Simulation summary

With r²SCAN+rVV10, we obtain for half-Heusler TiCoAs in F-43m (at 5 GPa) a lowest optical phonon frequency at Γ (imaginary shown as negative) of 270.3 cm-1.

Calculations on rutile zinc(II) fluoride with PBE+U yield a lowest optical phonon frequency at Γ (imaginary shown as negative) of 75.14 cm-1, an average ε_∞ of 2.437, a mean long-wavelength refractive index of 1.561 and a n_e − n_o of 0.032. In experiments on ZnF2 (P42/mnm), the refractive index is 1.497 (rutile, single crystal).

Calculations on half-Heusler BiNiMg in F-43m (pressure: 2 GPa) with r2SCAN meta-GGA yield a lowest optical phonon frequency at Γ (imaginary shown as negative) of 162.7 cm-1.

Calculations on ZnSn2Pb3S6 in P4mm with PET-MAD-S 1.6 (machine-learned potential) yield a lowest optical phonon frequency at Γ (imaginary shown as negative) of -156.0 cm-1.